Crystal & Symmetry & Case & measured & Method & Remark & K$_{0}$ [GPa] \\
\hline
Mo$_{4}$GaSe$_{4}$S$_{4}$ & Cm & - & - & PET-OMat-S (machine-learned potential) & - & 84 \\
TiSnSe$_{4}$ & P3m1 & - & - & PET-MAD-S 1.6+D3(BJ) (machine-learned potential) & - & 35 \\
LiOs$_{2}$CuO$_{6}$ & R32 & - & - & MACE-MPA-0 (machine-learned potential) & - & 193 \\
spherocobaltite (CoCO$_{3}$) & - & - & bulk modulus 125 GPa & GGA-PBE & - & 116 \\
HgZn2O3 & Cm & - & - & SevenNet-l3i5 (machine-learned potential) & - & 109 \\
Ga3As2Sb & P3m1 & - & - & r²SCAN & - & 64 \\
SrAg2Al2 & I4/mmm & - & - & PET-OMAD-S (machine-learned potential) & - & 60 \\
Ba$_{3}$CdF$_{8}$ & Pm$\bar{3}$m & - & - & GGA-PBE & - & 62 \\
Ga$_{3}$PAsSb & P3m1 & - & - & GGA-PBEsol & - & 65 \\
LiCdBi & F$\bar{4}$3m & lattice parameters set to LiMgBi values & - & vdW-DF-cx & doubtful: the differences between the cells may be largely numerical noise or rounding & 38 \\
Cu$_{2}$CaSiTe$_{4}$ & I$\bar{4}$2m & - & - & PET-OMAD-S (machine-learned potential) & - & 45 \\
CrTe & Fm-3m & - & CrTe (P63/mmc): bulk modulus 45.2 GPa & PET-OMat-S (machine-learned potential) & - & 60 \\